Calculated properties

H substituted for one N atom 2.4 Å below the N-terminated ε-TaN(10-11) surface by BEEF-vdW on rescaled rev-vdW-DF2 geometries (remark: the same calculation in rev-vdW-DF2 missed its lab check on pure metals; metastable, as the impurity lies lower away from the site) => substitution energy (H taken from gaseous ½ H2, N returned to gaseous NH3 minus 3/2 H2) 2.37 eV, impurity segregation energy, E(this site) − E(same site type 4.8 Å deep) -0.48 eV
amorphous phase of In-Ga-Zn-O with 1:1:2 cation stoichiometry, O atom (bonded to 1 In, 2 Ga and 1 Zn at 1.84 to 2.32 Å), defect-free quenched configuration #8 by r²SCAN (remark: such values missed their lab check; a learned potential made the glass) => C_Q(¹⁷O) 2.73 MHz, quadrupolar asymmetry parameter η_Q 0.71